According to rev-vdW-DF2, MoH(cyclo[CCHCHCHCH])(CO)3 adsorbed on Mo(110) (remark: some starts fell apart, so it may be short-lived) has a sum of net atomic Bader charges over the adsorbate of -2.96 e, a ΔWF on adsorption, 1.75 nm² per adsorbate of -0.02 eV and a wavenumber of the stiffest harmonic adsorbate mode of 3114 cm^-1.

According to RPBE//rev-vdW-DF2, Nb2F5 (Im-3m) (remark: has imaginary modes; open d shells are described poorly without a U; only collinear orders in a small cell were searched) has a net magnetisation per formula unit of 0.33 μ_B and a largest local moment of 0.12 μ_B.

According to r²SCAN, a Zn atom (bonded to 3 O; to 4 O without the defect; 3.97 Å from the defect) at interstitial H (charge -1; as a hydroxyl; nearest metals Zn at 2.5 Å, Ga at 2.8 Å, In at 2.9 Å, Zn at 3.0 Å and Ga at 3.1 Å) in amorphous phase of InGaZnO4 (270 K/ps quench) (remark: not checked against measurements; a learned potential made the glass; metals trap two of the electrons, and in HSE06 such forms are almost never as stable as charge +1; includes a lasting rearrangement of the glass; without the cell's charged background, about 0.2 eV higher per unit of positive charge; with the core hole its sign may differ) has an initial-state Zn 1s core-level binding energy shift relative to the Zn average in the defect-free film of 0.83 eV and a Zn 1s BE shift (initial state only, same atom, defective minus pristine) of 0.76 eV.

At the r²SCAN+rVV10 level, the ligand transfer O* + CCl4 → O-CCl3* + Cl*, which hands Cl to a top Ti atom (originally bonded to 5 O) on clean TiO2(110) (rutile) (A = 1.15 nm² per surface cell) (remark: not checked against measurements; other bonds change too; sensitive to the slab's thickness) shows an E(product) − E(separated reactants) of -2.71 eV.

According to scalar-relativistic r²SCAN, an isolated system of one neutral ruthenium atom and one neutral antimony atom (spin-polarized (unrestricted), lowest state found) has a net number of unpaired electrons at 0.35 Å of 1, a net number of unpaired electrons at 0.4 Å of 3, a net number of unpaired electrons at 0.45 Å of 3, a net number of unpaired electrons at 0.5 Å of 5, a net number of unpaired electrons at 0.6 Å of 3 and a net number of unpaired electrons at 0.7 Å of 1.

According to rev-vdW-DF2, ZrCl4 adsorbed on bare TiN(100) (coverage 0.86 per nm², intact) has a shortest Zr-N bond length between adsorbate and surface of 2.07 Å.

At the RPBE on r²SCAN geometries level, substitutional Zr solute on the Ta site at a coherent (112) twin boundary in tantalum (Im-3m) (after shear displacement parallel to the boundary plane, starting from the ideal structure) (remark: not checked against measurements) shows a segregation energy at the site closest to the fault plane (negative = bound) of -0.115 eV.

According to r²SCAN, N in an interstitial site at the coherent twin boundary with (10-11) twin plane in ruthenium (P63/mmc) has a Bader charge of N at the lowest-energy site in the fault of -1.06 e, a distance between nitrogen and its closest atom at the energetically most favorable site in the fault of 1.908 Å, a nitrogen Bader net charge away from the fault (bulk-like site) of -1.13 e, a nearest-neighbor distance of N far from the fault of 1.999 Å and a relaxation volume at a bulk-like site far from the fault plane of 8.0 Å³.

At the GGA-PBEsol level, F at the coincidence interface of W(001) with TiN(001) (one solute atom per 0.80 nm², matched at 8:9 surface cells, rotated by 45°, TiN strained by -0.2% and -0.2%) (remark: not checked against measurements; an idealized interface, with no sites tried inside the TiN) shows a lowest segregation energy, referenced to a substitutional site in bulk W (negative values favour segregation) of -4.89 eV.

At the r²SCAN + spin-orbit coupling + Boltzmann transport with a constant relaxation time level, RuLuGe (Pnma) (r²SCAN geometry, b < a < c setting) (remark: the same calculation in r2SCAN missed its lab check on Hall coefficients for a constant mean free path; so anisotropic that a polycrystal's value can lie far from the mean) shows an ordinary Hall coefficient for B ∥ a and ω_cτ ≪ 1 at 295 K (R_H < 0 for electrons) of 2.00 ×10⁻¹⁰ m³/C, an ordinary Hall coefficient R_0 at 295 K in a weak field parallel to b (negative for electron-like carriers) of 4.58 ×10⁻¹⁰ m³/C, an initial slope dρ_H/dB of the ordinary Hall resistivity at 295 K for B ∥ c (negative if electron-like) of 4.21 ×10⁻¹⁰ m³/C and a direction-averaged initial slope dρ_H/dB of the ordinary Hall resistivity at 295 K (negative if electron-like) of 3.60 ×10⁻¹⁰ m³/C.

At the ωB97M-V//r²SCAN+rVV10 level, the reaction Zr* + 4 F* + 4 Ga(NMe2)3(g) → Zr vacancy + Zr(NMe2)4(g) + 4 GaF(NMe2)2(g) at a top Zr atom (originally bonded to already come out onto the surface, 6.4 Å from its site, and has 6 F) on fluorinated monoclinic ZrO2(-111), with 18.0 F per nm² (in a rebuilt form of the surface, 1.33 nm² cell) (remark: r2SCAN+rVV10 missed its lab check on which materials etch; the surface has many rebuilt forms, and lower ones may exist; the surface is metastable, as it has a lower form) shows an overall energy of reaction per atom etched of 4.67 eV.

According to rev-vdW-DF2, the decomposition of surface-bound CHCHCHC to surface-bound CCHCHC and hydrogen adatom on Rh(111) (remark: not checked against measurements) has a reaction energy relative to isolated adsorbed species, without coadsorbate interactions of -0.25 eV.

According to PBEsol on r²SCAN geometries, Mn in solid solution in dititanium nitride (P42/mnm) (Δμ_i ≤ 0 and vacancy E_f ≥ 0 as the only bounds on the rich limits, no limits from other compounds) (remark: the same calculation in r2SCAN missed its lab check) has an activation energy for Ti-vacancy-mediated diffusion at equilibrium under Ti-rich conditions, referenced to the most stable site of 6.06 eV and a N-rich equilibrium activation enthalpy of diffusion via V_Ti, with its most stable site as the zero of energy of 3.86 eV.

According to r²SCAN, an extra Li atom in methyl-doped organosilicate glass (SiCOH) at one CH3 to three Si (total charge +1, sample mean over the set of cells) (remark: not checked against measurements; the glass is a bond-switching model) has a ΔE‡ for 10 Å migration from the lowest-energy site of 0.74 eV.

According to ωB97M-V//ωB97X-D3(BJ), the exchange reaction Ti(CH3)Cl3(g) + AlH3(g) → TiHCl3(g) + AlH2(CH3)(g) (remark: not checked against measurements) has a ΔH_rxn at 298 K of 13.2 kJ/mol, a Gibbs free energy of reaction at 100 °C and 1 bar of 4.0 kJ/mol, a Gibbs free energy of reaction at 200 °C and 1 bar of 1.9 kJ/mol, a Gibbs free energy of reaction at 300 °C and 1 bar of 0.0 kJ/mol and a Gibbs free energy of reaction at 400 °C and 1 bar of -1.9 kJ/mol.

At the detailed balance with unit sticking on r²SCAN+rVV10//rev-vdW-DF2 level, Al(C2H5)2(dmap) adsorbed on Al-terminated θ-CuAl2(001) (dmap: 1-dimethylamino-2-propoxide) (remark: the same calculation in rev-vdW-DF2 missed its lab check on binding energies) shows a log10 of the rate constant for desorption in s⁻¹ at 200 °C of -0.9, a log10 of the rate constant for desorption in s⁻¹ at 300 °C of 2.5 and a log10 of the rate constant for desorption in s⁻¹ at 400 °C of 4.9.